DFT results

Ti₅Cu₇ (P3̄m1, no. 164) | SevenNet-l3i5 (machine-learned potential) | bulk modulus 146 GPa
AgCd₂AlS₄ (Ama2, no. 40) | SevenNet-0 (machine-learned potential) | mean atomic volume 24.1 Å^3/atom
Zr3Pd4Si4 (Immm) | r2SCAN+rVV10 | heat of formation -0.96 eV/atom
BaBi₂HfO₆ (R3, no. 146) | r2SCAN meta-GGA | heat of formation -2.38 eV/atom